First-principles data

crystal & case & functional & remark & isotropic Ge-73 hyperfine coupling of the atom with the most spin (charge state 0) [MHz] \\
\hline
a Ge dangling bond (backed by three Ge) near the interface of nitrided GeO2 on Ge(001) & 0.9 Å into the Ge from interface 2 & HSE06 & one site in one model; this method missed its lab check & -195.9 \\